DFT (r2SCAN) gives Al2Fe2IrMn2Pt (P-4m2) a minimum iron–aluminum bond distance d_min of 2.60 Å, a minimum manganese–iron bond distance d_min of 2.60 Å, a minimum manganese–iridium bond distance d_min of 2.60 Å and a minimum platinum–aluminum bond distance d_min of 2.63 Å. r2SCAN+rVV10 gives MnSb4 (C2/m) a DOS at the Fermi level of 0.40 per eV per atom. r2SCAN+rVV10 predicts that BaLaCuTeSeS (Pnma) has an electron effective mass m* of 0.68 m_0. DFT (r2SCAN) predicts that MnPd4V (Pmmm) has an intraband plasma frequency of 3.01 eV, a root-mean-square Fermi velocity of 2.90 ×10⁵ m/s, an electrical resistivity times electron MFP of 17.6 ×10⁻¹⁶ Ω m², a minimum plasma energy ħω_p of 2.16 eV, a maximum Drude plasma frequency of 3.51 eV and a ρλ product along the best axis of 12.3 ×10⁻¹⁶ Ω m². DFT (r2SCAN) gives Mo2VW2 (C2/m) a Mo-site Vzz of 0.65 ×10²¹ V/m², a Mo-site field-gradient asymmetry parameter of 0.43, an unsigned quadrupole coupling constant (QCC) of Mo of 0.343 MHz and a highest ν_NQR(Mo) of 0.100 MHz. DFT (r2SCAN) gives Co3Mg3Si8 (F-43m) an average Bader charge of Mg of 1.57 e, an average Bader charge of Co of -1.13 e and an average Bader charge of Si of -0.15 e. DFT (r2SCAN) gives Hf2V4Si3C3 (C2/c) a PDOS(EF) of hafnium 5d orbitals per eV per atom of Hf of 0.42, a PDOS(EF) of vanadium 3d orbitals per eV per atom of V of 1.18, a PDOS(EF) of silicon 3p orbitals per eV per atom of Si of 0.13 and a PDOS(EF) of carbon 2p orbitals per eV per atom of C of 0.081. DFT (r2SCAN) gives IrMnP2Sr (I-4m2) a shear modulus G of 33.3 GPa, a Young's modulus of 87.1 GPa, a transverse contraction ratio of 0.31, a ρ_calc of 7.10 g/cc, a bulk modulus of 75.7 GPa and an elastic anisotropy index Aᵁ of 0.82. DFT (r2SCAN) predicts that F7K2Th (C2/c) has an average atomic basin volume of potassium from Bader analysis of 18.5 Å3, an average atomic basin volume of thorium from Bader analysis of 16.2 Å3 and an average atomic basin volume of fluorine from Bader analysis of 14.5 Å3. r2SCAN+rVV10 gives C8H4N8 (P21) an electron effective mass for density of states calculations of 12 m_0, an effective DOS Nc (T = 300 K) of 1e+21 per cm³, an energy offset of the second conduction band from the first of 0.00 eV, a hole mass of 3.4 m_0, a hole density-of-states effective mass of 6.1 m_0 and an effective density of states in the valence band at 300 K of 3.7e+20 per cm³. r2SCAN+rVV10 predicts that C2H6MnO6P2 (P-1) has an electron effective mass for density of states calculations of 9.5 m_0, an effective DOS Nc (T = 300 K) of 7.3e+20 per cm³, an energy separation to the next conduction band of the same spin of 0.01 eV, a separation between Ec↑ and Ec↓ of 0.10 eV, a hole mass of 5.7 m_0 and a hole density-of-states effective mass of 4.5 m_0. DFT (r2SCAN) gives MoRhSi (Pnma) a B0 of 249 GPa. hybrid DFT (HSE06) gives PuRb3S6Tm2 (C2/m) (remark: 4f levels left out) a calculated band-gap energy of 2.47 eV. DFT (r2SCAN) gives K3N2NaO5 (Immm) an unsigned quadrupole coupling constant (QCC) of N of 5.80 MHz and a highest ν_NQR(N) of 4.82 MHz. DFT (r2SCAN) gives AgAuSr4 (P4/mmm) a visible light transmittance of a 10 nm film of 53 %, a width of the hyperbolic region of 0.00 eV and an avg. Im ε_inter for λ from 800 to 2500 nm of 24. r2SCAN+rVV10 gives C14H12O8S (P-1) an average atomic basin volume of carbon from Bader analysis of 8.0 Å3, an average atomic basin volume of hydrogen from Bader analysis of 5.8 Å3, an average atomic basin volume of oxygen from Bader analysis of 14.6 Å3 and an average atomic basin volume of sulfur from Bader analysis of 12.9 Å3. hybrid DFT (HSE06) gives Ba2CaTc2N6 (C2/m) a calculated lowest direct bandgap of 2.86 eV and a calculated energy gap including spin-orbit interaction of 2.69 eV. r2SCAN+U gives CaO12P4V (C2/c) a saturation magnetisation μ_0M_s of 0.15 T. DFT (r2SCAN) predicts that hexagonal Co2Ge has a Curie–Weiss temperature of 477 K. r2SCAN+U predicts that F6K3V (C2/m) has an electron effective mass for density of states calculations of 22 m_0, an effective DOS Nc (T = 300 K) of 2.6e+21 per cm³, an energy separation to the next conduction band of the same spin of 2.11 eV, a separation between Ec↑ and Ec↓ of 1.25 eV, a hole density-of-states effective mass of 17 m_0 and an effective density of states in the valence band at 300 K of 1.8e+21 per cm³. DFT (r2SCAN) gives Al3Gd (R-3m) a PDOS(EF) of gadolinium 5d orbitals per eV per atom of Gd of 0.43, a PDOS(EF) of gadolinium 4f orbitals per eV per atom of Gd of 0.040 and a PDOS(EF) of aluminum 3p orbitals per eV per atom of Al of 0.21. DFT (r2SCAN) gives Ir2Ta5V (P-4m2) a reflectance at 450 nm of 64 %, a reflectance at 550 nm of 64 %, a reflectance at 633 nm of 63 % and a reflectance at 650 nm of 63 %. r2SCAN+rVV10 gives I4NaTlZn (P21/m) a minimum zinc–iodine bond distance d_min of 2.59 Å, a minimum sodium–iodine bond distance d_min of 3.15 Å and a minimum thallium–iodine bond distance d_min of 3.42 Å. hybrid DFT (HSE06) gives CsSrUBr6 (P-31c) a highest U on-site moment magnitude within atom-centered spheres of 2.79 μ_B. r2SCAN+U predicts that BiCoO6Os (P312) has an average volume per atom of 12.0 Å^3/atom. r2SCAN+U gives CoLi2O6Si2 (Fdd2) a minimum silicon–oxygen bond distance d_min of 1.60 Å, a minimum lithium–oxygen bond distance d_min of 1.89 Å and a minimum cobalt–oxygen bond distance d_min of 1.95 Å. r2SCAN+rVV10 predicts that Cl5NaPbZn (C2/c) has an energy above the hull (EAH) of 62 meV/atom, a cohesive energy per atom of 3.12 eV atom⁻¹, a ρ_calc of 3.83 g/cc and a ΔHf (incl. SOC) of -1.523 eV atom⁻¹. DFT (r2SCAN) gives Ag2Al2Y (I4/mmm) an intraband plasma frequency of 5.89 eV, a root-mean-square Fermi velocity of 7.41 ×10⁵ m/s, an electrical resistivity times electron MFP of 11.4 ×10⁻¹⁶ Ω m², a minimum plasma energy ħω_p of 5.53 eV, a maximum Drude plasma frequency of 6.55 eV and a ρλ product along the best axis of 9.06 ×10⁻¹⁶ Ω m². r2SCAN+SOC gives SrPtV2O8 (P-3m1) a valence-band spin splitting Δv of 0.00 meV, a valence-band spin-splitting coefficient α of 0.00 eV Å, a conduction-band spin splitting of 0.00 meV and a linear spin-splitting coefficient of the conduction band of 0.00 eV Å. DFT (r2SCAN) predicts that MgRh2Sn (Fm-3m) has a bare Drude plasma energy of 4.70 eV, an energy of the lowest plasmon mode of 18.25 eV, a solar energy absorption of an opaque layer of 47 %, a visible light transmittance of a 10 nm film of 29 % and an avg. Im ε_inter for λ from 800 to 2500 nm of 21. DFT (r2SCAN) gives Cs4IrO4 (C2/m) an Ir spin moment magnitude (with SOC) of 1.12 μ_B and an O spin moment magnitude (with SOC) of 0.26 μ_B. r2SCAN+U gives Ca2Mn(BO3)2 (P-1) an enthalpy of formation of -2.91 eV atom⁻¹.